Calculated properties

Calculations on the (10-10) surface of Ga2AlSb3 [P63mc] (11.2 Å film) with DFT (r2SCAN) yield an electron affinity of 4.05 eV.
Calculations on a (100)-cut slab of Na4InBr5 (film thickness ~14 Å, {310}-oriented with respect to the parent cubic axes, Ag in place of the outermost Na) with DFT (PBEsol) yield an electron affinity of 3.47 eV.
Calculations on a BaZrPd2Sb2(11-20) slab [P-3m1] (4.6 Å thick film) with DFT (PBEsol) yield an electron affinity of 3.80 eV.
Calculations on a HNiOCl(11-20) slab [P6_3mc] (6.6 Å thick film) with hybrid DFT (HSE06) yield an electron affinity of 3.64 eV.
Calculations on a MgCuAs(11-20) slab [P3m1] (8.2 Å thick film) with DFT (r2SCAN) yield an electron affinity of 4.04 eV.
With DFT (r2SCAN), we obtain for a NaGeP(11-20) slab [P6_3mc] (10.9 Å thick film) an electron affinity of 3.14 eV.
With r²SCAN+D3(BJ), we obtain for a 2D slab of CuV2F12 [P-1] (2L) an electron affinity of 7.06 eV.
With hybrid DFT (HSE06), we obtain for an InBr2(001) slab [Pnna] (10.3 Å thick film) an electron affinity of 3.44 eV.
Calculations on an YAgS2(100) slab [C2] (10.0 Å thick film) with DFT (r2SCAN) yield an electron affinity of 4.03 eV.
Calculations on the (010) surface of GaAl4AsSb4 [Imm2] (10.7 Å film) with DFT (r2SCAN) yield an electron affinity of 4.11 eV.
Calculations on a 2D slab of InBiS [C2/m] (3L) with r²SCAN+D3(BJ)+SOC yield an electron affinity of 3.91 eV.
With hybrid DFT (HSE06), we obtain for the (100) surface of InGa4AsSb4 [Imm2] (8.7 Å film) an electron affinity of 3.75 eV.
With DFT (LDA), we obtain for a Li3TaO4(010) slab [C2/m] (7.6 Å thick film) an electron affinity of 5.20 eV.
Calculations on the (11-20) surface of Lu2O2Se [P63/mmc] (5.6 Å film) with hybrid DFT (HSE06) yield an electron affinity of 2.67 eV.
Calculations on a Cs2PdH2(001) slab [Pnnm] (16.3 Å thick film) with DFT (LDA) yield an electron affinity of 1.54 eV.
Calculations on a 2D slab of InClBr2 [C2] (2L) with DFT (r2SCAN) yield an electron affinity of 4.16 eV.